Computed values

harmonic transition-state theory on rev-vdW-DF2 predicts that the reaction Ti(N(CH3)2)2* + H* → Ti(N(CH3)2)* + HN(CH3)2* on Al-terminated Al3Ti(110) (remark: this method missed its lab check on barriers; the program warned about an electronic state; the saddle is only one stage's, and another may be higher; DFT didn't follow the whole path) has a log10 of the reverse rate constant in s⁻¹ at 300 °C, per site at unit coverages of 7.9.
DD-r²SCAN predicts that the O vacancy in HZO [#7] (chemically ordered alloy, most stable configuration at every charge state) (remark: its two charges lie on unlike sites or axes; not checked against measurements) has a trap level E$_{t}$ − E$_{v}$ (+2/+1) of 4.04 eV, a dε(+2/+1)/dP, referenced to the VBM of -13 meV/GPa and a d[E$_{C}$ − ε(+2/+1)]/dP of 26 meV/GPa.